First-principles data

## Li4TcH5 in I4/m
r2SCAN results
pressure derivative of the band gap: 6.2 meV/GPa
theoretical bandgap volume deformation potential αV: -0.31 eV
theoretical logarithmic volume derivative of the minimum direct bandgap: -1.52 eV
bulk modulus under hydrostatic loading: 50.9 GPa

## AgF in Pmmn, orthorhombic
r2SCAN results
real part of the dielectric constant at a wavelength of 633 nm: 5.1
ε2 at 633 nm: 1.6

## NpLi2Na3O6 in C2/m, monoclinic
r²SCAN shifted to the HSE06 gap results
refractive index n for 589 nm light polarised almost normal to the a–b plane: 1.96
b-axis refractive index at 589 nm: 2.01
index of refraction at 589 nm along a principal axis tilted 6° from a: 2.01

## CuPd9Zr2 in P4/mmm, tetragonal
r2SCAN results
intraband plasma frequency: 3.65 eV
Fermi velocity vF (rms): 3.97 ×10⁵ m/s
resistivity–mean free path product (ρλ): 18.3 ×10⁻¹⁶ Ω m²
minimum plasma frequency: 1.75 eV
Drude plasma energy (maximum over directions): 4.30 eV
figure of merit ρλ along the optimal transport axis: 14.3 ×10⁻¹⁶ Ω m²

## NaUF5·H2O in P21/c, monoclinic
r²SCAN+U results
magnitude of ms(U) with SOC: 1.57 μB

## InAuTiZr in P4mm, tetragonal
r2SCAN results
E_form: -0.41 eV per atom

## Ru5Hf4Y in P4/mmm, tetragonal
r2SCAN results
DOS at the Fermi level: 0.22 per eV per atom

## Cu3Au4Zn2 in C2/m
r2SCAN results
interband contribution to ε2 at 0.5 eV: 67
interband contribution to ε2 at 0.75 eV: 52
interband contribution to ε2 at 1 eV: 42
interband contribution to ε2 at 1.25 eV: 16
interband contribution to ε2 at 1.5 eV: 7.5
interband contribution to ε2 at 2 eV: 3.4